First-principles data

tetragonal Ag$_{3}$Cu (I4/mmm) was studied in r²SCAN, where its min. optical phonon freq. at Γ (imag. as negative) equals 102.3 cm^-1. Within LDA, A15 Nb3Si (Pm-3n) is found to have an electronic density of states near the Fermi level (within about 0.2 eV) of 1.282 states/eV per atom. orthorhombic TiNb$_{2}$CoIr$_{2}$Al$_{6}$ (Cmmm) was studied in SCAN, where its electronic density of states near the Fermi level (within about 0.4 eV) equals 0.359 states/eV per atom. Within PBEsol, tetragonal Ti$_{2}$MoSi (P4$_{2}$/mmc) is found to have an elastic stiffness c33 of 350.6 GPa, an elastic stiffness c44 of 50.20 GPa, a Poisson's ratio (Voigt–Reuss–Hill average) of 0.330, a speed of sound (longitudinal, polycrystalline) of 6.603 km s⁻¹, a speed of sound (shear waves, polycrystal) of 3.329 km s⁻¹ and a Debye temperature from elastic constants of 454.4 K. In3AlAs4 (Amm2) (on the lattice of In3AlP4) was studied in revPBE0, where its calculated band gap E$_{g}$ equals 2.24 eV. Within r²SCAN, tetragonal GdVO$_{4}$ (P4/nbm) is found to have an E$_{form}$ of -3.18 eV per atom. Within PBEsol, Co3Pt6NiPd2 (P-1) is found to have an atomic volume of 13.7 Å³/atom. Within HSE06+BSE, LaCoH6 (R-3m) (remark: doubtful) is found to have a binding energy E$_{b}$ of the lowest-energy direct exciton of 0.643 eV and a refractive index n at 589 nm with electron-hole interaction of 2.718.